First-principles data

compound  space group  method  result
Cs8Sb2Po  Immm  r²SCAN+rVV10  occupation n_6p per Po atom 5.3; mean energy of the filled polonium 6p states measured from the valence band edge -1.85 eV
Ca2Ag2In  C2/c, #15  DFT (r2SCAN)  occupation n_4d per Ag atom 9.9; normalized first moment of the occupied Ag 4d projected density of states about EF -5.06 eV; occupation n_5s per In atom 1.6; normalized first moment of the occupied In 5s projected density of states about EF -5.47 eV; occupation n_5p per In atom 3.4; normalized first moment of the occupied In 5p projected density of states about EF -1.65 eV
SrY2Si3O10  P2_1/m, #11  DFT (r2SCAN)  occupation n_4d per Y atom 1.1; mean energy of the filled yttrium 4d states measured from the valence band edge -2.83 eV; occupation n_3p per Si atom 0.9; mean energy of the filled silicon 3p states measured from the valence band edge -4.02 eV; occupation n_2p per O atom 5.1; mean energy of the filled oxygen 2p states measured from the valence band edge -2.34 eV
Ti5Nb2Mo4  P-1, #2  DFT (r2SCAN)  occupation n_3d per Ti atom 2.9; normalized first moment of the occupied Ti 3d projected density of states about EF -1.25 eV; occupation n_4d per Nb atom 4.4; normalized first moment of the occupied Nb 4d projected density of states about EF -1.90 eV; occupation n_4d per Mo atom 5.3; normalized first moment of the occupied Mo 4d projected density of states about EF -2.13 eV